First-principles data

Within GGA-PBEsol, face-centered cubic gold is found to have a bulk modulus of 177 GPa. When it is measured, the bulk modulus is 166 GPa (approximate). Within r²SCAN, BaCu<sub>2</sub>PAs [#107] (remark: doubtful: it includes the strain energy of another functional's geometry) is found to have an energy of formation of -0.60 eV/atom. ThMoB<sub>4</sub> [#65] was studied in BLYP (remark: doubtful: it includes the strain energy of another functional's geometry), where its energy of formation equals -0.47 eV/atom. Within r²SCAN, GaIn<sub>2</sub>N<sub>3</sub> [#156] is found to have a volume of 14.2 Å³/atom. PbSi<sub>2</sub>N<sub>4</sub> [#74] was studied in GGA-PBEsol (remark: without LO-TO splitting), where its top optical phonon equals 804 cm-1. Within GGA-PBE, InGaSb2 [P3m1] is found to have a lowest optical phonon at the zone centre (negative if imaginary) of 33.27 cm⁻¹. CuPt-ordered InGaP2 [R3m] (-1.5% biaxial strain in the (0001) plane) was studied in GGA-PBEsol, where its lowest optical phonon at the zone centre (negative if imaginary) equals 60.59 cm⁻¹. iron platinum [#221] was studied in GGA-PBE (remark: not the ground state), where its net moment equals 1.70 μB/atom. As measured, FePt (L1_0, P4/mmm) has a saturation moment per atom of 1.7 μB (approximate value, magnetometry). Within LAK, cadmium oxide [#216] (+1.5% (001) biaxial strain) (remark: doubtful: the differences between the cells may be largely numerical noise or rounding) is found to have an energy relative to the unstrained cell of 1.816 meV/atom. Within GGA-PBEsol, AuMn [Pm-3m] (on the lattice of VMn) is found to have a largest spin moment on one atom of 2.878 μB, a Drude plasma energy (mean over directions) of 6.947 eV and a resistivity times mean free path, ρλ (mean over directions) of 4.952 10⁻¹⁶ Ω m². Experiment gives unstrained AuMn (body-centred tetragonal, c/a < 1, P4/mmm) an ordered moment of 4.2 μB (for Mn). CdMg3S4 [Amm2] was studied in PW91, where its computed band gap equals 2.49 eV. Within optB88-vdW, RuPt [P-6m2] (+3% biaxial strain in the (11-20) plane) is found to have a density of states within about 0.2 eV of the Fermi level of 1.613 states/eV per atom, a mean Fermi velocity of 3.285 10⁵ m/s, an energy relative to the unstrained cell of 34.91 meV/atom and a mean in-plane stress, positive in tension of 12.08 GPa. Within GGA-PBE, tantalum pentoxide [#65] (+2% equibiaxial strain in (100), other strain components zero) is found to have a mean distance to the nearest neighbour of 1.972 Å, a shortest distance from O to its first shell of neighbours of 1.935 Å and a longest distance from O to its first shell of neighbours of 2.277 Å. Cu3In4 [I4/mmm] was studied in PET-OMat-S (machine-learned potential), where its energy of formation equals 0.05 eV/atom. Within r²SCAN, SnLa<sub>2</sub>TiO<sub>6</sub> [#148] (remark: doubtful) is found to have a mean electron mass of 2.61 m_e. YAlSe<sub>3</sub> [#74] was studied in PET-OMat-S+D3(BJ) (machine-learned potential), where its energy of formation equals -1.23 eV/atom. Within GGA-PBEsol, LuInGa2O6 [P-3m1] (remark: doubtful) is found to have a hole mass (harmonic mean over directions) of 1.991 m_e. Sr<sub>2</sub>Ni<sub>2</sub>In [#15] was studied in GGA-PBE, where its lattice constant a equals 10.14 Å, its lattice constant b equals 6.029 Å, its lattice constant c equals 8.054 Å and its β of the conventional cell equals 102.7 °. Within GGA-PBEsol, ScGe<sub>2</sub>NbO<sub>8</sub> [#82] (uniaxially strained by +1% along [001]) (remark: doubtful) is found to have a hole mass (harmonic mean over directions) of 1.473 m_e. Tl<sub>2</sub>Cd<sub>2</sub>CuO<sub>6</sub> [#139] was studied in GGA-PBEsol, where its density of states within about 0.4 eV of the Fermi level equals 0.127 states/eV per atom. Within WC, elpasolite cesium sodium lanthanum chloride [#225] is found to have a volume of 32.8 Å³/atom. WMoS<sub>4</sub> [#187] (uniaxially strained by +0.5% along [0001]) was studied in PET-OMAD-S+D3(BJ) (machine-learned potential) (remark: without LO-TO splitting), where its top optical phonon equals 468 cm-1. WMoO<sub>6</sub> [#11] (+0.75% (001) biaxial strain) was studied in rev-vdW-DF2, where its hole mass (harmonic mean over directions) equals 1.769 m_e, its energy relative to the unstrained cell equals 1.229 meV/atom and its mean in-plane stress, positive in tension equals 2.163 GPa. BiInSe<sub>2</sub>Te [#160] was studied in PBEsol+D3 (remark: doubtful), where its hole mass (harmonic mean over directions) equals 0.349 m_e.